DFT results

Within DFT-PBEsol, cobalt metal (Co) (P6_3/mmc, No. 194) (under negative hydrostatic pressure) (remark: past the first instability in PBEsol) is found to have a σ_hyd (tensile, mean linear strain 8%) of 32.3 GPa, a σ_hyd (tensile, mean linear strain 10%) of 35.1 GPa, a σ_hyd (tensile, mean linear strain 12%) of 36.6 GPa, a σ_hyd (tensile, mean linear strain 14%) of 37.3 GPa, a σ_hyd (tensile, mean linear strain 16%) of 37.2 GPa and a σ_hyd (tensile, mean linear strain 18%) of 36.7 GPa.
scandium trialuminide (Al3Sc) (Pm-3m, No. 221) (L12 structure, equal triaxial tension) was studied in RPBE, where its σ_hyd (tensile, mean linear strain 0.8%) equals 1.89 GPa, its σ_hyd (tensile, mean linear strain 2%) equals 4.35 GPa, its σ_hyd (tensile, mean linear strain 4%) equals 7.60 GPa, its σ_hyd (tensile, mean linear strain 6%) equals 9.94 GPa, its σ_hyd (tensile, mean linear strain 8%) equals 11.5 GPa and its σ_hyd (tensile, mean linear strain 10%) equals 12.5 GPa.